DFT results

Q: What does r²SCAN+rVV10 give for Fm-3m ErSb(100) on I4/mmm In(001)?
A: The interfacial work of separation is 0.802 J/m^2, the minimum distance across the interface d_min is 2.98 Å and the work function of ErSb minus that of In is 0.118 eV.

Q: What does r²SCAN+rVV10 give for protactinium (101) on SrCaSi (101), coincidence cell 3 (remark: this method failed a lab check: work of separation)?
A: The interfacial work of separation is 1.62 J/m^2.

Q: What does r²SCAN+rVV10 give for calcium fluoride (111) on boron phosphide (111)B?
A: The interfacial work of separation is 0.221 J/m^2, the minimum distance across the interface d_min is 2.40 Å and the potential step due to the interface dipole is -0.443 eV.

Q: What does r²SCAN+rVV10 give for monoclinic zirconia (111) on rubidium fluoride (100)?
A: The interfacial work of separation is 0.501 J/m^2, the minimum distance across the interface d_min is 2.02 Å and the potential step due to the interface dipole is 1.55 eV.

Task: estimate the r²SCAN+rVV10 result for vanadium (110) on pentatitanium trisilicide (10-10).
Answer: interfacial work of separation 5.10 J/m^2, minimum distance across the interface d_min 2.43 Å and work function of V minus that of Ti5Si3 0.314 eV

Q: What does r²SCAN+rVV10 give for titanium disilicide (001) [Cmcm] on Sr2Ru3O10 (100)?
A: The interfacial work of separation is 2.90 J/m^2, the minimum distance across the interface d_min is 1.68 Å and the work function of TiSi2 minus that of Sr2Ru3O10 is 0.359 eV.

Task: estimate the r²SCAN+rVV10 result for FeAl6 (100) on TaMoN (001).
Answer: interfacial work of separation 1.89 J/m^2, minimum distance across the interface d_min 1.96 Å and work function of FeAl6 minus that of TaMoN 1.22 eV

Q: What does r²SCAN+rVV10 give for RbTmS2 (0001) on bismuth selenide (0001)?
A: The interfacial work of separation is 0.297 J/m^2, the minimum distance across the interface d_min is 3.67 Å and the potential step due to the interface dipole is -2.60 eV.

Task: estimate the r²SCAN+rVV10 result for platinum (100) on Zr3Ge (100).
Answer: interfacial work of separation 5.53 J/m^2, minimum distance across the interface d_min 2.49 Å and work function of Pt minus that of Zr3Ge 2.27 eV

Q: What does r²SCAN+rVV10 give for P-3m1 ThCu2P2(10-11) on P42/mnm SnO2(100)?
A: The interfacial work of separation is 1.19 J/m^2, the minimum distance across the interface d_min is 2.09 Å and the potential step due to the interface dipole is -1.75 eV.

Q: What does r²SCAN+rVV10 give for rhodium (111) on ruthenium (0001)?
A: The interfacial work of separation is 5.88 J/m^2, the minimum distance across the interface d_min is 2.65 Å and the work function of Rh minus that of Ru is 0.0834 eV.

Task: estimate the r²SCAN+rVV10 result for rubidium bromide (100) on Bi2OS2 (001).
Answer: interfacial work of separation 0.241 J/m^2, minimum distance across the interface d_min 3.42 Å and potential step due to the interface dipole -0.478 eV

Task: estimate the r²SCAN+rVV10 result for indium (101) on gold (110), coincidence cell 4.
Answer: interfacial work of separation 2.14 J/m^2, minimum distance across the interface d_min 2.75 Å and work function of In minus that of Au -1.06 eV

Q: What does r²SCAN+rVV10 give for F-43m SiC(110) on P-4m2 Ga2AsP(112) [zincblende (110)]?
A: The interfacial work of separation is 2.13 J/m^2, the minimum distance across the interface d_min is 1.92 Å and the potential step due to the interface dipole is 0.210 eV.

Task: estimate the r²SCAN+rVV10 result for tetragonal yttrium disilicide (001) on barium germanate (001), coincidence cell 2 (remark: this method failed a lab check: work of separation).
Answer: interfacial work of separation 0.611 J/m^2

Q: What does r²SCAN+rVV10 give for Fm-3m Ag(100) on Pnma CaH2(001), fit 3 (remark: this method failed a lab check: work of separation)?
A: The interfacial work of separation is 0.936 J/m^2.